rigid-ion Morse (force field) predicts that cubic Ba2SnTiO6 (Fm-3m, no. 225) (under uniaxial strain of -3% in the [110] direction) has a cell volume per atom of 13.2 A^3/atom.
LDA gives HfZr4Zn (P4/mmm) a heat of formation of -0.08 eV/atom.